Calculated properties

r²SCAN predicts that the (10-10) facet of trigonal RhGe4 (#152) (3.6 Å slab) has a density of states within about 0.2 eV of the Fermi level of 0.420 states/eV per atom.
HSE gives the (11-20) facet of hexagonal SnZnYb (#186) (9.2 Å slab) (remark: doubtful: it includes the strain energy of another functional's geometry) a surface energy of 1.0 J/m2.
GGA-PBEsol gives the neutral point defect V_{Si} (6-fold site) in trigonal Sc3Si5 (#157) (supercell of 24 atoms) a density of states within about 0.4 eV of the Fermi level of 0.379 states/eV per atom.
r²SCAN predicts that a (101)-oriented slab of In4AuRh (~7 Å slab cut parallel to {111} of the cubic parent structure, with Ga occupying the outermost In sites) has a work function of 4.2 eV.